DFT results

Ba2LaInSe5 (Cmc21)
functional: r²SCAN
cell volume per atom: 31.7 Å³ per atom

NaCs2Sb (P6_3/mmc, No. 194)
functional: r2SCANh
calculated minimum direct band gap: 1.20 eV
crystal density: 3.72 g/cm3

Ca5TeSe4 (I4/mmm, No. 139)
functional: vdW-DF-cx
cell volume per atom: 26.7 Å³ per atom

Mn2GeO4 (Fd-3m, No. 227)
functional: GGA-PBE
maximum atomic magnetic moment μ_max: 4.02 μ_B
magnetization: 0.00 T
FM stabilisation energy against the most favourable competing order: -124.7 meV per magnetic atom